Computed values

monoclinic ZnAl2SeS3 [Cm] / PBEsol+D3 / calculated E_gap 2.38 eV
LaSeO3F [P-1], -1.5% uniaxial strain along [001] / HSE06 / calculated E_gap 5.64 eV
tetragonal MoRhAl [I4mm] / PBEsol / calculated E_gap 0.00 eV
orthorhombic Ti2NbGe2Si4 [C222] / HSE06 / calculated E_gap 0.00 eV